Computed values

Formula; Symmetry; Case; Theory; Remark; Result
Al3PdRh2Zr3; P-62m, #189; -; MACE-MPA-0 (machine-learned potential); -; energy of formation -0.83 eV per atom
CdPb4Se3Te2; Cm, #8; -; PET-OMat-S (machine-learned potential); -; volume 30.8 Å³ per atom
Au2MgGeS3Se; Cm; -; HSE06 hybrid DFT; -; volume 23.2 Å³ per atom
InAl2NP2; Imm2; (100) surface, 7.5 Å film; DFT (PBEsol); -; ionization potential 5.62 eV
Ge2IrNiSi2; R-3m, #166; arsenic substituting for germanium, 1 of 8 replaced; TM; doubtful: it includes the strain energy of another functional's geometry; substitution energy 0.11 eV
CaY8; I4/mmm, #139; neutral vacancy on the yttrium sublattice (next to 2 Ca and 10 Y), 27-site supercell, μ_Y at the Y-rich limit; HSE06 hybrid DFT; doubtful: it includes the strain energy of another functional's geometry; defect formation energy 1.37 eV
Cs2HOCl; P21/m; -; r2SCAN meta-GGA; -; volume 28.5 Å³ per atom
Pd7Pt3; C2/m, #12; (100) facet, 20.6 Å slab; HSE06 hybrid DFT; -; density of states within about 0.2 eV of the Fermi level 1.165 states/eV per atom
Br4I2K2Ti; C2/m, #12; (001) facet, 12.5 Å slab; PET-OMat-S (machine-learned potential); -; surface energy 0.03 J/m²
B20 AlPd; -; molybdenum substituting for aluminum, 1 of 16 replaced; PBEsol+DMFT; -; "largest lasting moment of a d shell in the paramagnet 0.576 μB; largest instantaneous moment of a d shell 1.967 μB"
AlIn4P4Sb; Imm2, #44; -; PET-OMat-S (machine-learned potential); -; volume 26.9 Å³ per atom
SnSi7Ge8; P3m1; -; GFN1-xTB (tight binding); -; "elastic constant C33 147.0 GPa; elastic constant C44 27.41 GPa; Poisson's ratio (Hill average) 0.297; Vickers hardness (empirical estimate) 5.317 GPa"
Al6CN5Ti12; P-31m, #162; -; vdW-DF-cx; doubtful: it includes the strain energy of another functional's geometry; energy of mixing from Ti2AlN and Ti2AlC in the P63/mmc structure -5.453 meV/atom
InY8Zn2; C2/m, #12; (010) facet, 7.7 Å slab; HSE06 hybrid DFT; doubtful: it includes the strain energy of another functional's geometry; surface energy 0.99 J/m²
Zr2Sc16As6P9S3; P1; far pair; r²SCAN+SOC; doubtful: it includes the strain energy of another functional's geometry; interaction energy of the pair (negative for attraction) -0.112 eV
BaGe3Ir; I4mm, #107; silicon substituting for germanium (4-fold site), 1 of 15 replaced; r2SCAN meta-GGA; -; "lattice constant a 4.550 Å; lattice constant c 10.23 Å; mean distance from the doped site to its 4 nearest neighbours 2.594 Å; change in volume per atom -0.607 %"
GaN4Sc2Y; Pm, #6; -; r2SCAN meta-GGA; -; "lattice constant a 4.859 Å; lattice constant b 3.584 Å; lattice constant c 6.408 Å"
Ge2P3SbZn2; C2, #5; -; PET-OMat-S (machine-learned potential); -; energy of formation -0.13 eV per atom
Rb2SnBr5Cl; I4mm; -; r2SCAN meta-GGA; -; energy of formation -1.56 eV per atom
AcCuF6; R-3m, #166; (11-20) facet, 10.7 Å slab; HSE06 hybrid DFT; -; surface energy 0.33 J/m²
As2C2HfTa3; P3m1, #156; (11-20) facet, 6.6 Å slab; r²SCAN+SOC; -; work function 4.20 eV
As4B2In3P; Imm2, #44; -; r2SCAN meta-GGA; -; "lattice constant a 3.809 Å; lattice constant b 3.840 Å; lattice constant c 29.23 Å; density 5.412 g/cm³; mean distance to the nearest neighbour 2.337 Å; shortest distance between two atoms 2.166 Å"
Au8CdCu5Zn2; P-1; middle pair; r²SCAN+SOC; -; density of states within about 0.4 eV of the Fermi level 0.295 states/eV per atom
O3W; P-421m, #113; zinc substituting for tungsten, 1 of 8 replaced; r2SCAN meta-GGA; -; "lattice constant a 7.604 Å; lattice constant c 3.896 Å; mean distance from the doped site to its 6 nearest neighbours 2.004 Å; change in volume per atom 0.973 %"